| crystal | space group | system | theory | remark | result | experiment |
|---|---|---|---|---|---|---|
| Bi₆O₈S | R3̄ | - | hybrid DFT (HSE06) | - | calculated least direct gap 3.22 eV; density 8.11 g/cm³; energy above competing phases 43 meV/atom | - |
| Mo₃O₁₂Y₂ | C2/c | - | DD-r2SCANH with spin-orbit coupling | - | excess of the least direct gap over the band gap by DD-r2SCANH 0.05 eV | - |
| Ba₈Ca₈CrF₅₆Mo₇ | P1 | - | r2SCAN+U | - | bulk modulus 51 GPa | - |
| Cd15AuO8Te8 | P1 | - | DFT (r2SCAN) | - | volume 23.9 Å³ per atom | - |
| Se₃TaTl | Pnma | - | HSE06+D3 | - | calculated band gap 0.39 eV | - |
| B₄Y | P4/mbm | - | r2SCAN+rVV10 | - | shear modulus 151 GPa; Young's modulus 355 GPa | Young's modulus = 350 GPa |
| wurtzite ZnO | P63mc | neutral O vacancy | r2SCAN with the RPA's correction | - | energy of a vacancy of the most electronegative element with the RPA's correction 4.33 eV | - |
| MgZn3Se4 | P-43m | - | G0W0 with spin-orbit coupling | - | calculated band gap 2.94 eV | - |
| BiGdSr | P4/nmm | - | r2SCAN+rVV10 | - | density 7.30 g/cm³; energy above competing phases 10 meV/atom; cohesive energy 3.83 eV/atom; states at Fermi level 0.52 per eV per atom | - |
| Ca7Cu16MoS16 | C2/m | (001) surface | DFT (r2SCAN) | - | surface energy 0.41 J/m² | - |
| Al₇O₄₈VW₁₂ | P1 | - | DFT (r2SCAN) | - | net magnetic moment 0.00 μB per atom | - |
| AuTh4Se3 | I4/mmm | - | r2SCAN+rVV10 | another defect is cheaper | energy of the cheapest swap of two unlike atoms 6.80 eV | - |
| Rh₂SbSr₂ | C2/c | (111̄) face | r2SCAN+rVV10 | - | work function 2.85 eV | - |
| Mg2ZnSeS2 | Cmc21 | atoms: as cut | G₀W₀@r2SCAN | - | calculated band gap by G0W0 4.62 eV | - |
| InGaN2 | Pmc21 | - | DFT (r2SCAN) | - | electronic permittivity by r2SCAN 6.72 | - |
| GaTe₂Y₃ | Immm | - | r2SCAN+rVV10 | - | formation energy -1.34 eV per atom | - |
| enargite-type Cu₃PSe₄ | - | point defect Nᵢ | the study of a defect (r2SCAN, against HSE06's band edges) | - | defect's formation energy in mid-gap, under the growth that favours it 3.07 eV; interstitial's formation energy in mid-gap, from its element 2.04 eV | - |
| KO₃Sb | R3̄ | - | DFT (r2SCAN) | - | density 4.50 g/cm³; cohesive energy 4.14 eV/atom | - |
| Ca₁₅Cu₁₆MnO₃₂ | I4/mmm | - | r2SCAN+U | - | largest atomic moment 4.46 μB; magnetisation 0.14 T; lead of parallel spins over the best other order 2 meV per magnetic atom | - |
| In₅Rh₂ | C2/m | (311̄) face | DFT (r2SCAN) | on (31−1), nearest to Rh | barrier to splitting gaseous H2 in r2SCAN 0.165 eV | - |
| La2Cu9In3 | Pnnm | - | DFT (r2SCAN) | - | bulk modulus 99 GPa | - |
| Ba₂Se₃Zn | Pnma | - | DFT (r2SCAN) | - | formation energy -1.88 eV per atom | - |
| Mn₃Pd₅ | Cmmm | - | DFT-PBEsol | - | shear modulus 75 GPa; Young's modulus 196 GPa | - |
| As₂Bi₄Se₃ | P3̄m1 | - | r2SCAN+rVV10 | - | shear modulus 21 GPa; Young's modulus 53 GPa | - |